First-principles data

| formula | case | theory | remark | interaction energy (1.1 Å apart) [eV] | interaction energy (1.2 Å apart) [eV] | interaction energy (1.3 Å apart) [eV] | interaction energy (1.4 Å apart) [eV] | interaction energy (1.5 Å apart) [eV] | interaction energy (1.8 Å apart) [eV] |
|---|---|---|---|---|---|---|---|---|---|
| Os + Pt system (two neutral atoms in free space) | lowest electronic state found, relative to the separate atoms | scalar-relativistic MP2 | not checked against measurements; lacks spin-orbit coupling, which matters here | 189.4 | 115.2 | 69.16 | 40.62 | 22.87 | 1.565 |